FeNiF4 in Cmmm, neutral F vacancy (next to 1 Fe and 2 Ni), 24-atom cell
functional: AM05
remark: doubtful: the moment doesn't fit the electron count, so bands are partly filled on this k-mesh
net spin moment of the cell: 10.15 μB
largest spin moment on one atom: 3.689 μB

ZnCdHg2S3Se in Pmm2, No. 25
functional: PBE
mean distance from Zn to its 4 nearest neighbours: 2.398 Å